Formula  Symmetry  Case  Functional  Remark  Result
amorphous In-Zn oxide (In:Zn = 1:3)  -  O atom (bonded to 4 Zn; 3.40 Å from the defect) at an O vacancy (charge 0; the missing O was bonded to 2 In and 2 Zn; nearest metals Zn at 1.8 Å, In at 2.2 Å, In at 2.2 Å, Zn at 2.4 Å and Zn at 3.1 Å)  DFT-r2SCAN  such values missed their lab check; a learned potential made the glass; it may ionize in a larger cell  ¹⁷O quadrupole coupling C_Q (eQV_zz/h) -2.64 MHz; η_Q 0.52
non-crystalline Ga-Zn oxide of metal composition Ga:Zn = 1:5  -  O atom (bonded to 4 Zn; 2.61 Å from the defect) at an O vacancy holding one H (charge +1; as H on metal; the missing O was bonded to 4 Zn; nearest metals Zn at 1.6 Å, Zn at 2.0 Å, Zn at 2.1 Å, Zn at 2.9 Å and Zn at 3.5 Å)  DFT-r2SCAN  not checked against measurements; a learned potential made the glass; without the cell's charged background, about 0.2 eV higher per unit of positive charge; with the core hole its sign may differ  O 1s binding energy shift in the initial-state approximation, relative to the O mean in the pristine film -0.11 eV; ΔE_B(O 1s, initial state) with respect to the same site in the defect-free cell -0.24 eV
bare (100) surface of TiN  -  ordered monolayer of the phosphonic acid C12H24F3O3P (R-PO(OH)2 → RPO3H* + ½ H2, R = 12,12,12-trifluorododecyl)  rev-vdW-DF2  not checked against measurements; a small difference, which magnifies errors  differential reaction energy per molecule from 3.20 to 3.74 molecules/nm² (negative = favorable) -3.9 eV; differential reaction energy per molecule from 3.74 to 4.48 molecules/nm² (negative = favorable) -4.3 eV
α-cristobalite SiO2(101) surface with 4.9 single silanol groups per nm²  -  band of the bend of OH bonded to Si (the higher in wavenumber of 2 such; one mode per cell) at the reacting site after the step O-HfBr3* + NH3 → O-HfBr2(NH2)* + HBr (earlier: HfBr4 binds at O-H and loses Br as HBr), A_cell = 1.6 nm²  DFT-PBEsol  not checked against measurements; another conformer than in r2SCAN+rVV10; the product may have lower forms; rough, from few k-points  in-plane IR intensity per cell (x + y) 32 km/mol
intermediate species in the vapor-phase ligand exchange of AlF3 with SnCl4 producing AlClF2 and SnCl3F  -  total spin 0, having both the existing and the new bonds  ωB97X-D3(BJ)  -  d(Sn–F) for the bond formed by the reaction 2.29 angstrom; Mayer bond order of the new Sn–F bond made by the reaction 0.26
TaN  P-62m  dissolved Mg, rich limits set by the pure elements or spontaneous vacancies, ignoring other compounds  optB86b-vdW on r²SCAN geometries  not checked against measurements; may not be converged with the cell's size; this route is in doubt  equilibrium activation energy for diffusion by the interstitial mechanism, relative to its most stable site (Ta-rich limit) 9.64 eV; equilibrium activation energy for diffusion by the interstitial mechanism, relative to its most stable site (N-rich limit) 12.32 eV
C  Fd-3m  Mg on C's site next to S on C's site, charge -1, spin 1/2, about Cs symmetry  DFT-HSE06  this charge is never the stable one; probably depends on the cell's size  net spin magnetization summed over all C sites 0.75 electrons; net spin magnetization summed over all Mg sites 0.00 electrons; net spin magnetization summed over all S sites 0.25 electrons
O2 on amorphous Si3N4 bearing F and NH at 4.3 and 4.3 per nm², respectively  -  coverage 0.86 per nm², reacted: split into O (on N) and O (on Si), 1 O-O bond opened  ωB97M-V//r²SCAN+rVV10  not checked against measurements; one small patch, and a learned potential made the glass; the surface is metastable, as it has a lower form; other products may be lower  adsorption energy with surface reaction, referenced to the gas-phase molecule (exothermic negative) -0.14 eV
Pca2₁ ZrO2 with 6.25% Ba on cation sites, compensated by vacancies on 3.12% of O sites  -  epitaxially strained to the (111) plane of the polar phase at +2% biaxial strain, in its own lowest-energy orientation, single Zr30Ba2O62 SQS  HSE06 on r²SCAN+rVV10 geometries  not checked against measurements; the polar phase is strongly distorted; the best-oriented polar phase is strongly distorted  energy relative to the polar orthorhombic Pca2_1 film 0.0 meV per formula unit
rutile stannic oxide  P42/mnm, tetragonal  carbon atom occupying an oxygen lattice site, net magnetization 0 μB (q = +6), 1 μB (q = +5)  DD-r²SCAN  it has rearranged away from the named sites; the same atoms are lower as another defect; one charge is never the lowest (negative U); an unsure charge correction; such values missed their lab check  vertical photoionization energy for electron emission from charge state +5 3.08 eV; photon energy of vertical emission on hole capture at charge +5, if radiative 0.91 eV
gaseous C2HF3  -  name: trifluoroethylene  G0W0@ωB97X-D3(BJ)//ωB97X-D3(BJ)  not checked against measurements  binding energy of the occupied level numbered 9 from the HOMO, degenerate sets counted once 20.4 eV; binding energy of the occupied level numbered 10 from the HOMO, degenerate sets counted once 22.1 eV; binding energy of the occupied level numbered 11 from the HOMO, degenerate sets counted once 26.0 eV; binding energy of the occupied level numbered 12 from the HOMO, degenerate sets counted once 38.8 eV; binding energy of the occupied level numbered 13 from the HOMO, degenerate sets counted once 40.5 eV
SiI3N(CH3)2(ads) → SiI2N(CH3)2(ads) + I(ads) on Ti5Si3(0001) with mixed Si/Ti termination  -  -  harmonic transition-state theory on r²SCAN+rVV10//rev-vdW-DF2  the same calculation in rev-vdW-DF2 missed its lab check on barriers; run without spin, with rev-vdW-DF2's change with spin added; the program warned about an electronic state; it probably has a faster way to split; the saddle is mainly another motion than the bond's breaking  log10 k_fwd (s⁻¹) at 200 °C 12.3; log10 k_fwd (s⁻¹) at 300 °C 12.3; log10 k_fwd (s⁻¹) at 400 °C 12.3; log10 of the reverse rate constant in s⁻¹ at 300 °C, per site at unit coverages -23.2; log₁₀ of the surface reaction probability per collision from the gas phase at 300 °C 0.0
m-zirconium dioxide  -  complex formed by a lanthanum atom occupying a zirconium lattice site and a tantalum atom occupying a zirconium lattice site, charge +1, spin 1/2, about C1 symmetry, nucleus: Zr with 7 O at 2.01 to 2.38 Å, 2.22 Å from the atom with the most spin  DFT-HSE06  hardly checked against measurements for such a metal; a lower, rearranged state exists; the isotropic part is numerically unsure by about 3 MHz; the isotropic part lacks core polarization  ⁹¹Zr principal hyperfine coupling constant of smallest magnitude -2.22 MHz; ⁹¹Zr principal hyperfine coupling constant of intermediate magnitude 4.04 MHz; ⁹¹Zr hyperfine interaction tensor eigenvalue of greatest magnitude 4.29 MHz
sixth transition state in the aqueous cleavage of the Si-N bond of SiF3-NHSiF3 (a cluster model of silicon nitride) by water (helped by H3PO4)  -  3 further explicit waters, etchant at 1 mol/L, associative path; at this point: Si-N breaks  B3LYP-D4/C-PCM  -  interatomic distance r(Si-N) for the bond to the departing group 2.317 angstrom; absolute value of the imaginary frequency 154 cm^-1
clean Cu(111) surface  -  intact adsorbed SiH2(NHtBu)2, adsorbate coverage of 0.67 per nm²  r²SCAN on r²SCAN+rVV10 geometries  -  work function after adsorption 3.75 eV
hydroxylated hexagonal La2O3(0001), with 10.0 OH per nm²  -  reaction O-H* + O-La(iPrCp)2* → (O)2La(iPrCp)* + iPrCpH (later ligand exchange; following O-H* + La(iPrCp)3 → O-La(iPrCp)2* + iPrCpH; the grafted La is bonded to one O and two OH of the surface), 1.20 nm² cell  rev-vdW-DF2//r²SCAN+rVV10  not checked against measurements  reaction energy to the separated products 1.56 eV; reaction energy to the separated products at the best site found 1.50 eV; energy of reaction to the adsorbed products (desorption not included) 0.69 eV; E_des of the gaseous product 0.87 eV
cubic Y2O3  Ia-3  Si on Y's site, on the Y site with 6 O neighbours at a mean 2.28 Å, net spin 0 μB at charge -1 and 1 μB at charge -2, in a metastable form at charge -1  DFT-HSE06  it has rearranged away from the named sites; the host also self-traps holes; such values missed their lab check  spectral width of the emission at T = 0 K (h⁺ capture, initial q = -2) 0.50 eV
Ni2Al3  P-3m1, trigonal  tin atom occupying an aluminum lattice site, energetically preferred site among the inequivalent ones  RPBE on r²SCAN geometries  not checked against measurements  Sn impurity formation energy, referenced to bulk Sn and bulk Al 0.72 eV
β-gallium(III) oxide  -  complex formed by a carbon atom occupying an oxygen lattice site and a chlorine atom occupying an oxygen lattice site, charge 0, spin 1/2, on the O site with 3 Ga at a mean 1.91 Å and the O site with 4 Ga at a mean 2.01 Å, about Cs symmetry, nucleus: O with 3 Ga at 1.83 to 1.96 Å, 2.85 Å from the atom with the most spin, mean of 2 alike  PBEsol on HSE06 geometries  this charge is never the stable one  isotropic hyperfine interaction with the oxygen-17 nucleus -15.5 MHz; axial component of the ¹⁷O hyperfine tensor, (A∥ − A_iso)/2 -4.88 MHz; ¹⁷O quadrupole coupling constant 6.41 MHz; net unpaired spin inside the atomic Voronoi polyhedron 0.031 electrons
reaction Ni(acac)2* → Ni(CH3C(O)CC(CH3)O)(acac)* + H* on Al/Ni-terminated NiAl(110) precovered with 4.9 C2H5 per nm²  -  1.64 nm² cell, acac: acetylacetonate  r²SCAN+rVV10//rev-vdW-DF2  the same calculation in rev-vdW-DF2 missed its lab check on clean surfaces' barriers; it binds differently on the clean surface  transition-state energy relative to that on the clean surface, both referenced to the gas phase 1.26 eV
Sc/W co-doped tetragonal ZrO2 (P42/nmc) with 12.5% Sc and 6.25% W on the cation sites  -  stress-free, Zr26Sc4W2O64 SQS supercell, one configuration  DFT-PBEsol  not checked against measurements; the tetragonal cell is distorted, and is tetragonal only on average  mean electronic dielectric constant 5.60
a-Al3O3N  -  reaction Al-O + NH3 → Al-NH2 + H-O of one molecule with one Al-O bond, at one 1.78 Å bond picked for a low transition state and for a low product, with the attacked Al bonded to 4 O and 1 N, and the leaving O to 3 Al at angles of 131° and 134° to the bond, at the transition state  r²SCAN+rVV10  a learned potential made the glass; other bonds change too; the attacked bond doesn't fully break  imaginary-mode wavenumber with the rest of the host held rigid 255 cm^-1; distance of the departing oxygen atom from the attacked aluminum atom 1.85 angstrom; distance between the attacked Al and the N of the molecule 2.47 angstrom; N(molecule)–H(transferred) distance 1.40 angstrom; interatomic distance between the departing O and the migrating H 1.09 angstrom
non-crystalline Ga-Zn oxide of metal composition Ga:Zn = 1:2  -  Zn atom (bonded to 4 O; 3.91 Å from the defect) at an O vacancy holding one H (charge -1; as H on metal; the missing O was bonded to 1 Ga and 2 Zn; nearest metals Zn at 1.4 Å, Ga at 1.6 Å, Zn at 2.3 Å, Zn at 3.2 Å and Zn at 3.3 Å)  DFT-r2SCAN  such values missed their lab check; a learned potential made the glass; metals trap two of the electrons, and in HSE06 such forms are almost never as stable as charge +1  zinc-67 quadrupolar coupling C_Q -23.3 MHz; η_Q 0.78
amorphous Ga-Zn oxide (Ga:Zn = 1:1)  -  O atom (bonded to 1 Ga and 3 Zn; 3.48 Å from the defect) at interstitial H (charge +1; as a hydroxyl; nearest metals Zn at 2.3 Å, Zn at 2.3 Å, Ga at 2.4 Å, Zn at 2.5 Å and Ga at 3.0 Å)  DFT-r2SCAN  not checked against measurements; a learned potential made the glass; without the cell's charged background, about 0.2 eV higher per unit of positive charge; with the core hole its sign may differ  O 1s binding energy shift in the initial-state approximation, relative to the O mean in the pristine film 0.11 eV; ΔE_B(O 1s, initial state) with respect to the same site in the defect-free cell 0.19 eV
otherwise H-terminated 3C-SiC(001)-(2×1) surface  -  reaction SiHCl3(g) → SiCl3* + H* (dissociative adsorption) at the two atoms of one dimer (bare Si and bare Si), lateral cell area of 1.52 nm²  transition-state theory on rev-vdW-DF2//r²SCAN+rVV10  r2SCAN+rVV10 missed its lab check on barriers  log rate (base 10, s⁻¹ per free site) with the gas at 1 Torr as the initial state, at 1100 °C 1.6; log rate (base 10, s⁻¹ per free site) with the gas at 1 Torr as the initial state, at 1350 °C 1.7; log rate (base 10, s⁻¹ per free site) with the gas at 1 Torr as the initial state, at 1600 °C 1.8; log₁₀ of the first-order rate constant for reaction from the adsorbed state, in s⁻¹, at 1100 °C 11.1; log₁₀ of the first-order rate constant for reaction from the adsorbed state, in s⁻¹, at 1350 °C 11.3
Ni(CH2CHCH2)2* → Ni(CH2CHCH2)(CH2CHCH)* + H* over Si-terminated NiSi2(111) in the presence of 5.2 CH2CHCH2 per nm²  -  lateral cell area: 1.15 nm²  RPBE//rev-vdW-DF2  the surface itself rearranges; it may split as it lands; the layer has a lower arrangement that the search missed; the layer rearranges into a higher form than its reference, and a lower one may exist; the search may have missed a lower arrangement of the layer; the reactant is unbound in this method, so this means little  E_TS − E_IS, with the adsorbed reactant as initial state 3.08 eV
polar orthorhombic hafnia  Pca21, orthorhombic  lithium atom occupying a hafnium lattice site  r²SCAN with HSE06 band edges  the carriers may be the host's own; a charge may not be stable; the host's gap may be too narrow; the carriers probably lie mostly on the host's atoms  (3+/1+) transition level above the valence band 0.57 eV; (3+/1+) transition level below the conduction band 5.52 eV
amorphous In2O3  -  In atom (neighbours O at 2.12, 2.18, 2.29, 2.31 and 2.63 Å; H at 1.72 Å; nearest metal In at 3.38 Å; 1.72 Å from the defect) at interstitial H (charge -1; as H on metal; nearest metals In at 1.7 Å, In at 3.1 Å, In at 3.1 Å, In at 3.2 Å and In at 3.5 Å)  LAK ΔSCF on r²SCAN geometries  not checked against measurements; a learned potential made the glass; usually not the lowest form at this charge; includes a lasting rearrangement of the glass; without the cell's charged background, about 0.2 eV higher per unit of positive charge  E_B(In 3d) − ⟨E_B(In 3d, defect-free film)⟩ 0.00 eV
the reaction SiHCH3* → CH3* + SiH* on Si-terminated HfSi(210) (axes b < c < a)  -  -  harmonic transition-state theory on RPBE//rev-vdW-DF2  -  log10 k_fwd (s⁻¹) at 200 °C 0.8; log10 k_fwd (s⁻¹) at 300 °C 3.0; log10 k_fwd (s⁻¹) at 400 °C 4.5; log10 of the reverse rate constant in s⁻¹ at 300 °C, per site at unit coverages 13.1
Pd adatom on Ta(100)  -  -  DFT-PBEsol  the same calculation in r2SCAN+rVV10 missed its lab check on barriers  hopping barrier along the easiest diffusion direction 1.219 eV
α-gallium(III) nitride  -  complex formed by a germanium atom occupying a gallium lattice site and a nitrogen self-interstitial, charge +1, C1 but nearly Cs symmetry, local vibrational mode: the highest of 4, mainly a stretch of N-N  HSE06 at r²SCAN's lattice  -  harmonic vibrational frequency 1338 cm^-1
bare Pd(111) surface  -  ordered monolayer of the phosphonic acid C6H7O3P (R-PO(OH)2 → RPO3H* + ½ H2, R = phenyl), Γ = 5.09 molecules nm⁻², 2/cell  rev-vdW-DF2  r2SCAN+rVV10's magnetism here may be an artefact; without spin, though the layer may be magnetic  average number of bonds between adsorbate and surface, N_b 2.5 per molecule; average O–Pd bond length (molecule–surface) 2.21 angstrom